Computed values

formula; symmetry; functional; result
NiPt₅P; P4/mmm, tetragonal; r²SCAN; "nearest-neighbour Pt–P distance 2.43 angstrom; nearest-neighbour Ni–Pt distance 2.74 angstrom"
KSrIrO₃; C2/m, monoclinic; r²SCAN; "nearest-neighbour Ir–O distance 1.93 angstrom; nearest-neighbour Sr–O distance 2.48 angstrom; nearest-neighbour K–O distance 2.71 angstrom"
C₂₈H₂₄CoN₁₈; P1̄, triclinic; r2SCAN+rVV10; "nearest-neighbour C–H distance 1.08 angstrom; nearest-neighbour C–N distance 1.17 angstrom; C–C nearest-neighbor distance 1.39 angstrom; nearest-neighbour Co–N distance 2.08 angstrom"
C8H14CdCl2N6O2; P-1; r2SCAN+rVV10; nearest-neighbour Cd–Cl distance 2.45 angstrom
Ba3SrGe2; Ibam; r²SCAN; "nearest-neighbour Ba–Ge distance 3.21 angstrom; nearest-neighbour Sr–Ge distance 3.23 angstrom"
InSn2Bi; R3m; r2SCAN+rVV10; "nearest-neighbour In–Sn distance 3.02 angstrom; nearest-neighbour Sn–Bi distance 3.17 angstrom"
C₁₂H₁₆Cl₄N₂O₆Pd; P1̄, triclinic; r2SCAN+rVV10; nearest-neighbour Pd–Cl distance 2.32 angstrom
Fr₃PoF₈; I4̄2m, tetragonal; r²SCAN; "nearest-neighbour Po–F distance 2.15 angstrom; nearest-neighbour Fr–F distance 3.01 angstrom"
Tl(IO₃)₃; R3̄, rhombohedral; r2SCAN+rVV10; "nearest-neighbour I–O distance 1.82 angstrom; nearest-neighbour Tl–O distance 2.23 angstrom"
KTP-type TlTiO(PO₄); -; r²SCAN; "nearest-neighbour P–O distance 1.53 angstrom; nearest-neighbour Ti–O distance 1.77 angstrom; nearest-neighbour Tl–O distance 2.70 angstrom"
Y₂Fe₃Rh; P6₃/mmc, hexagonal; r²SCAN; "Fe–Fe nearest-neighbor distance 2.59 angstrom; nearest-neighbour Fe–Rh distance 2.67 angstrom; nearest-neighbour Y–Rh distance 3.05 angstrom"
FeMoF₅; C2/c, monoclinic; r2SCAN+U; "nearest-neighbour Fe–F distance 1.93 angstrom; nearest-neighbour Mo–F distance 2.05 angstrom"